First-principles data

Q: What does r²SCAN+rVV10 give for rhombohedral nickel(II) sulfide (02$\bar{2}$1) on cubic antiperovskite Ca$_3$PN(110)?
A: The minimum interfacial distance is 1.80 Å and the interface dipole barrier is 3.17 eV.

Q: What does r²SCAN+rVV10 give for Fm-3m LaH2(111) on P63/m Ba4Ta2O9(0001)?
A: The minimum interfacial distance is 2.52 Å.

Q: What does r²SCAN+rVV10 give for Fm-3m YB12(110) on R-3 ZnPdF6(01-12)?
A: The minimum interfacial distance is 1.35 Å and the interface dipole barrier is -4.61 eV.

Task: estimate the r²SCAN+rVV10 result for tetragonal tungsten disilicide (001) on M-LiTa$_3$O$_8$(010).
Answer: minimum interfacial distance 1.70 Å and interface dipole barrier 0.16 eV

Q: What does r²SCAN+rVV10 give for body-centered cubic tantalum(100) on tetragonal zinc diphosphide (001)?
A: The minimum interfacial distance is 2.40 Å and the interface dipole barrier is 0.02 eV.

Task: estimate the r²SCAN+rVV10 result for bct indium(101) on monoclinic arsenic triselenide (010).
Answer: minimum interfacial distance 3.04 Å and interface dipole barrier -0.43 eV

Q: What does r²SCAN+rVV10 give for orthorhombic nickel monosilicide (011) on trigonal tin disulfide (0001)?
A: The minimum interfacial distance is 2.12 Å and the interface dipole barrier is -1.06 eV.

Task: estimate the r²SCAN+rVV10 result for cubic Mo$_3$Ga(100) on tetragonal manganese(II) fluoride (100).
Answer: minimum interfacial distance 2.08 Å and interface dipole barrier -1.26 eV